Formula & Case & Method & Remark & ¹⁷O quadrupolar coupling constant C_Q [MHz] \\
\hline
amorphous InGaZnO4 of low density (4.75 g/cm³) & O atom (bonded to 2 In and 1 Ga; 3.52 Å from the defect) at an O vacancy holding one H (charge -1; as H on metal; the missing O was bonded to 3 In; nearest metals In at 2.0 Å, In at 2.6 Å, In at 2.9 Å, Zn at 3.1 Å and In at 3.6 Å) & HSE06 on r2SCAN geometries & such values missed their lab check; a learned potential made the glass; metals trap two of the electrons, and in HSE06 such forms are almost never as stable as charge +1 & -4.37 \\